r2SCAN meta-GGA run on Rh2VTi in Amm2 finished: Ti 3d projected DOS at the Fermi level (states/eV per Ti atom) = 0.58, V 3d projected DOS at the Fermi level (states/eV per V atom) = 0.74, Rh 4d projected DOS at the Fermi level (states/eV per Rh atom) = 0.22